Simulation summary

α-cristobalite SiO2(101) with 4.9 single silanols per nm², band of the O-H stretch of OH bonded to Hf (the highest in wavenumber of 3 such; one mode per cell) at the reacting site after the step O-Hf(C5H5)(OH)2* + H2O → O-Hf(OH)3* + CpH (earlier: HfCp(NMe2)3 binds at O-H and loses NMe2 as HNMe2, then H2O replaces the grafted group's NMe2 with OH, releasing HNMe2 (twice)), 1.6 nm² cell / r²SCAN+rVV10 (remark: not checked against measurements; the product may have lower forms) / I_IR per cell (E ⊥ surface): 46 km/mol
a-InGaZnO4 terminated by OH at an areal density of 6.9 nm⁻², band of the Ga-O stretch of OH bonded to Ga (one mode per cell) at the reacting site before the step O-H* + O-SiMe2(NMe2)* → (O)2SiMe2* + HNMe2 (earlier: SiMe2(NMe2)2 binds at O-H and loses NMe2 as HNMe2), 1.2 nm² surface cell / rev-vdW-DF2 (remark: not checked against measurements; one small patch, and a learned potential made the glass) / I_IR per cell (E ⊥ surface): 0.2 km/mol
β-Si3N4(0001) with 6.0 NH2 and 6.0 NH per nm², band of the N-H stretch of hydrogen-bonded NH2 bonded to Hf and Si (one mode per cell) at the reacting site after the step N-H* + HfCl4 → N-HfCl3* + HCl, 1.5 nm² cell / rev-vdW-DF2 (remark: not checked against measurements; the product may have lower forms) / I_IR per cell (E ⊥ surface): 29 km/mol
Si(100)-2×1 saturated with one NH2 and one H per dimer (NH2 groups aligned on one side of the row), band of the rock of NH2 bonded to Si (2 modes per cell) at the reacting site after the step N-H* + HfCl4 → N-HfCl3* + HCl, 1.2 nm² surface cell / DFT (PBEsol) (remark: not checked against measurements; the product may have lower forms) / I_IR per cell (E ⊥ surface): 16 km/mol